Computed values

Formula & System & Functional & Remark & Result \\
\hline
gas-phase reaction Nb((CH3)3CN)(N(CH3)2)3 → Nb((CH3)3CN)(CH3NCH2)(N(CH3)2) + HN(CH3)2 & - & CCSD(T)//PBE0-D3(BJ) & the same calculation in ωB97M-V missed its lab check on main-group barriers; the saddle lies below the separated products & activation enthalpy at 298 K (one step) 146.1 kJ mol⁻¹ \\
gas-phase reaction Ir(thd)(cod) + H2 → IrH(cod) + Hthd & cod: 1,5-cyclooctadiene, thd: 2,2,6,6-tetramethyl-3,5-heptanedionato & r2SCAN-D4//ωB97M-V & not checked against measurements; the saddle lies below the separated products; oxidative addition wasn't searched & H$_{TS}$ − ΣH(separated reactants) at 298 K, one step 105.8 kJ mol⁻¹ \\